Formula, Symmetry, Case, Method, Remark, Total magnetic moment per atom [μB/atom]
orthorhombic Fe8Co6MnNi, Fmmm, -, SCAN+rVV10, -, 2.39
MgSc2Co, P4/mmm, "(110) surface, 6.6 Å film", HSE06, -, 0.07
(100)-oriented tetragonal Rh4Co5 surface, I4/mmm, d_slab = 7.7 Å, HISS, "doubtful: the run may have ended in a false, metastable or unconverged electronic or spin state", 1.71
(010)-oriented monoclinic CaMn2Bi2 surface, P21/m, d_slab = 4.0 Å, PBEsol, not the ground state, 1.59
(100)-oriented tetragonal SrMnPdAs2 surface, I-4m2, d_slab = 8.3 Å, PBEsol, -, 0.46
V2Fe5Pt, C222, -, SCAN+rVV10, doubtful, 1.14
Cs2MnF2Cl4, I4/mmm, "(100) surface, 13.8 Å film", HSE06, -, 0.33
cubic Cs2OsCl6 (caesium hexachloroosmate(IV)), Fm-3m, -, r2SCAN, -, 0.22
(0001)-oriented trigonal Ta2MoCo9 surface, P-3m1, d_slab = 6.2 Å, HSE06, -, 0.99
L12 MnPd3, Pm-3m, -, LDA, -, 1.05
(11-20)-oriented trigonal BaMnPtO6 surface, P312, d_slab = 7.7 Å, PBEsol+SOC, -, 0.17
monoclinic Mn3V2PtC2, Cm, -, r2SCAN, doubtful, 0.71